monoclinic SnAg2Pd3 in P2/m, platinum substitutional on palladium (next to 6 Ag, 4 Pd and 2 Sn), site fraction 1/12 by DFT-PBEsol -> ΔE_sub 0.18 eV
tetragonal Ti4O5 in I4/m, cadmium substitutional on titanium, site fraction 1/16 by r2SCAN+SOC (remark: doubtful: it includes the strain energy of another functional's geometry) -> ΔE_sub 4.19 eV
2H-WS2, iridium substitutional on tungsten, site fraction 1/8 by HSE06+D3(BJ) -> ΔE_sub 4.37 eV
cubic AlCo2Ta in Fm-3m, lead substitutional on aluminum, site fraction 1/8 by DFT-HSE06 (remark: doubtful: it includes the strain energy of another functional's geometry) -> ΔE_sub 2.55 eV
orthorhombic Pt5Sc2Ge in Pbam, hafnium substitutional on scandium, site fraction 1/8 by DFT-PBEsol -> ΔE_sub 0.60 eV
cubic Al16Pt7Ti6 in Fm-3m, palladium substitutional on platinum (site 1 of 2), site fraction 1/7 by PET-OMat-S (machine-learned potential) -> ΔE_sub 0.77 eV
tetragonal NbSi4C5 in I-4m2, boron substitutional on carbon (site 2 of 3), site fraction 1/25 by r2SCAN+SOC (remark: doubtful: it includes the strain energy of another functional's geometry) -> ΔE_sub 1.37 eV
trigonal SnWS4 in P-3m1, phosphorus substitutional on sulfur (site 3 of 4), site fraction 1/24 by N12 (remark: doubtful: it includes the strain energy of another functional's geometry) -> ΔE_sub 1.37 eV
orthorhombic Mg2SiO4 in Cmc2_1, cadmium substitutional on magnesium (4-fold site), site fraction 1/20 by DFT-r2SCAN (remark: doubtful: the cell isn't fully relaxed) -> ΔE_sub 4.03 eV
tetragonal Ca11Sr in P4/mmm, barium substitutional on calcium (site 3 of 5), site fraction 1/22 by PET-OMAD-S (machine-learned potential) -> ΔE_sub 0.14 eV
tetragonal InIrCa2N in P4/mmm, rhodium substitutional on iridium, site fraction 1/6 by MACE-MPA-0 (machine-learned potential) -> ΔE_sub 0.03 eV
Cd5Zn3Se6Te2 in R3m, Mg substituting for Zn (site 1 of 3), 1 in 9 by DFT (LDA) (remark: doubtful: it includes the strain energy of another functional's geometry) -> ΔE_sub -1.52 eV
monoclinic Hf2Ti3C2N3 in C2, germanium substitutional on carbon (next to 2 Hf and 4 Ti), site fraction 1/10 by DFT-r2SCAN -> ΔE_sub 4.27 eV
monoclinic Au3Pd8 in C2/m, lithium substitutional on gold (next to 12 Pd), site fraction 1/9 by DFT-HSE06 (remark: doubtful: the cells may differ in a second way, such as a distortion that only some of them made, so their differences needn't come from the stated change) -> ΔE_sub -1.10 eV
triclinic ZnCd5S2Te4 in P1, iodine substitutional on tellurium (site 3 of 4), site fraction 1/8 by DFT-r2SCAN -> ΔE_sub 0.87 eV
cubic NbHfSrBaO6 in F-43m, nitrogen substitutional on oxygen, site fraction 1/24 by SevenNet-0 (machine-learned potential) -> ΔE_sub 2.43 eV
MgCu2SnTe4 in I-42m, Pb substituting for Sn, 1 in 4 by rev-vdW-DF2 (remark: doubtful: it includes the strain energy of another functional's geometry) -> ΔE_sub 0.45 eV
trigonal Al6Cu2CoIr in P3m1, gold substitutional on iridium, site fraction 1/4 by r2SCAN+rVV10 -> ΔE_sub 1.38 eV
PbSnS2 in R-3m, Cu substituting for Sn, 1 in 8 by DFT (LDA) (remark: doubtful: it includes the strain energy of another functional's geometry) -> ΔE_sub 1.19 eV
tetragonal Sn2Cu5Sc in P4/mmm, yttrium substitutional on scandium, site fraction 1/4 by DFT-PBEsol -> ΔE_sub 0.17 eV
RbBr4 in P1, I substituting for Br (site 1 of 8), 1 in 24 by DFT-PBEsol -> ΔE_sub 0.16 eV
BaCaPtAl in R3m, La substituting for Ba, 1 in 7 by AM05 (remark: doubtful: it includes the strain energy of another functional's geometry) -> ΔE_sub -0.09 eV
rhombohedral BiInTl2Br6 in R3, tellurium substitutional on bromine (site 2 of 2), site fraction 1/18 by MS0 (remark: doubtful: it includes the strain energy of another functional's geometry) -> ΔE_sub 1.72 eV
ullmannite-type BiIrSe, tellurium substitutional on bismuth, site fraction 1/8 by DFT-r2SCAN (remark: doubtful) -> ΔE_sub 0.18 eV